Computed values

According to r2SCAN+U, tetragonal Ba$_{2}$CoFeO$_{6}$ (#139) has an E$_{form}$ of -2.01 eV atom⁻¹.

At the r²SCAN level, tetragonal Li$_{2}$LuAlO$_{4}$ (#121) shows an E$_{form}$ of -2.98 eV atom⁻¹.

At the GGA-PBE level, orthorhombic NbMoBC (#63) shows an E$_{form}$ of -0.58 eV atom⁻¹.

According to r²SCAN, rhombohedral La$_{2}$Y$_{3}$P$_{4}$ (#166) has an E$_{form}$ of -1.62 eV atom⁻¹.

According to GGA-PBE, CsLuMgTe3 (Cmcm) has an E$_{form}$ of -1.20 eV atom⁻¹.

According to r²SCAN, Fe7Sb (Im-3m) has an E$_{form}$ of 0.07 eV atom⁻¹.

At the r²SCAN level, monoclinic VIr$_{3}$Ge$_{4}$ (#6) shows an E$_{form}$ of -0.30 eV atom⁻¹.

At the r2SCAN+U level, monoclinic Li$_{2}$MnTiO$_{4}$ (#5) shows an E$_{form}$ of -2.59 eV atom⁻¹.

According to r2SCAN+U, Fe7O9F3 (P1) has an E$_{form}$ of -1.86 eV atom⁻¹.

At the GGA-PBE level, monoclinic gadolinium disulfide (#14) shows an E$_{form}$ of -1.75 eV atom⁻¹.

According to r²SCAN, PbS (P21/m) has an E$_{form}$ of -0.56 eV atom⁻¹. As measured, PbS (Fm-3m) has a formation enthalpy of -100.4 kJ/mol, or -0.5203 eV/atom (298 K).

According to r2SCAN+D3, Mg(OH)Cl (P21/m) has an E$_{form}$ of -2.07 eV atom⁻¹. In experiments on Mg(OH)Cl (phase not stated), the formation enthalpy is -799.6 kJ/mol (298 K).

At the r²SCAN level, orthorhombic Cu$_{2}$ZnGeTe$_{4}$ (#31) shows an E$_{form}$ of -0.22 eV atom⁻¹.

At the GGA-PBE level, SrCaGd2O5 (Cmcm) shows an E$_{form}$ of -3.16 eV atom⁻¹.

According to GGA-PBEsol, cubic CsPaSe$_{3}$ (#221) has an E$_{form}$ of -1.38 eV atom⁻¹.

According to r²SCAN, orthorhombic NbCoB$_{2}$ (#62) (NSP calculation) has an E$_{form}$ of -0.60 eV atom⁻¹.

According to r2SCANh, orthorhombic aluminium oxyfluoride (#31) has an E$_{form}$ of -3.51 eV atom⁻¹.

At the r²SCAN level, hexagonal Na$_{2}$Au$_{3}$Tl$_{2}$ (#191) shows an E$_{form}$ of -0.21 eV atom⁻¹.

According to r²SCAN, rhombohedral Ti$_{2}$Fe$_{2}$Co$_{5}$Al$_{5}$ (#166) has an E$_{form}$ of -0.47 eV atom⁻¹.

According to r²SCAN, tetragonal Na$_{2}$MnSe$_{4}$ (#122) has an E$_{form}$ of -0.80 eV atom⁻¹.

According to r²SCAN, cubic GdRhH$_{3}$ (#221) has an E$_{form}$ of -0.61 eV atom⁻¹.

At the GGA-PBE level, tetragonal Cu$_{5}$BrCl$_{4}$ (#82) shows an E$_{form}$ of -0.37 eV atom⁻¹.

According to r2SCAN+U, trigonal Cs$_{2}$VMoF$_{6}$ (#164) has an E$_{form}$ of -2.68 eV atom⁻¹.

At the r²SCAN level, monoclinic SnTc$_{2}$O$_{6}$ (#12) shows an E$_{form}$ of -1.70 eV atom⁻¹.